Calculated properties

Compound & Symmetry & Method & Remark & Softest optical mode frequency at q = 0 (negative if unstable) [cm⁻¹] \\
\hline
LaRuSn3 & I4mm & PET-OMat-S (machine-learned potential) & - & 64.95 \\
AgAuPdSn & F-43m & DFT-PBEsol & - & 95.15 \\
CsSnF3 & Pnma & DFT-PBEsol & doubtful: this method may have relaxed the cell to another structure than the given one & 14.96 \\
rhombohedral Co$_3$Rh$_2$ & R$\bar{3}$m & SevenNet-l3i5 (machine-learned potential) & - & 67.36 \\
monoclinic CN$_2$Zr$_8$ & C2/m & DFT-PBEsol & - & 44.96 \\
orthorhombic CuSc$_2$Se & Cmcm & DFT-PBEsol & - & 73.32 \\
tetragonal AlHf$_2$Ni$_2$Sb & I$\bar{4}$2d & PET-OMat-S (machine-learned potential) & - & 87.00 \\
hexagonal Cl$_3$CoK & P6$_3$/mmc & DFT-PBEsol & - & -116.8 \\
tetragonal CoFeNiPd & P4mm & PET-OMat-S (machine-learned potential) & - & 112.0 \\
monoclinic CaGePt & P2$_1$/c & DFT-PBEsol & - & 51.00 \\
Ni3B & Cmcm & SevenNet-l3i5 (machine-learned potential) & - & 126.7 \\
cubic AsFeMn & F$\bar{4}$3m & DFT-PBEsol & - & 225.3 \\